Simulation summary

| formula | space group | method | reflectivity at 450 nm [%] | reflectivity at 550 nm [%] | reflectivity at 633 nm [%] | reflectivity at 650 nm [%] |
|---|---|---|---|---|---|---|
| Pd₄PtCu₇ | P3̄m1 | DFT (r2SCAN) | 58 | 65 | 70 | 70 |
| YFeAl₅ | P4/mmm | DFT (r2SCAN) | 51 | 53 | 54 | 55 |
| Rh₂ZrAl | Fm3̄m | DFT (r2SCAN) | 43 | 32 | 46 | 47 |
| Zr₂VAlN | P4/mmm | DFT (r2SCAN) | 56 | 49 | 52 | 53 |
| SrZn₂GaSi | Imm2 | DFT (r2SCAN) | 57 | 55 | 46 | 45 |
| MgAg₉In₂ | P4/mmm | DFT (r2SCAN) | 59 | 84 | 88 | 88 |
| Y₅Tl₃ | P6₃/mcm | DFT (r2SCAN) | 42 | 49 | 54 | 52 |
| Sr₂Ca₂In₂N | I4₁/amd | DFT (r2SCAN) | 47 | 43 | 47 | 47 |
| Ta₃Nb₂B₆ | Cmmm | DFT (r2SCAN) | 46 | 51 | 55 | 56 |
| Sc₆Ag₅In | Cmmm | DFT (r2SCAN) | 40 | 38 | 43 | 44 |
| MgAu₆In | I4/mmm | DFT (r2SCAN) | 52 | 73 | 76 | 77 |
| TiBi₄ | Ibam | r²SCAN+rVV10 | 58 | 62 | 61 | 61 |
| LiPd₃Al | Cmcm | DFT (r2SCAN) | 51 | 56 | 65 | 66 |
| YbNi₂P₂ | I4/mmm | DFT (r2SCAN) | 39 | 42 | 48 | 48 |
| SrMgTiPt₂ | I4̄m2 | DFT (r2SCAN) | 49 | 40 | 49 | 49 |
| La8AsP3S4 | R-3m | r²SCAN+rVV10 | 28 | 23 | 13 | 11 |
| Sr₂Rh₂Zn | Immm | DFT (r2SCAN) | 43 | 46 | 48 | 49 |
| U₅Re₃C₈ | P4/mbm | DFT (r2SCAN) | 46 | 47 | 50 | 51 |
| Mg2Ga13 | R-3m | DFT (r2SCAN) | 74 | 74 | 73 | 72 |
| Sc₄Pt₂AgAu | R3̄m | DFT (r2SCAN) | 22 | 36 | 55 | 57 |
| MgPdZnIn | Pmmm | DFT (r2SCAN) | 65 | 68 | 75 | 75 |
| Sc₄PTe₂S | P2/m | DFT (r2SCAN) | 27 | 32 | 40 | 40 |
| SrPd₂Ga₂ | P4/nmm | DFT (r2SCAN) | 57 | 70 | 75 | 76 |
| Sr3In9Al2 | Immm | DFT (r2SCAN) | 70 | 69 | 65 | 64 |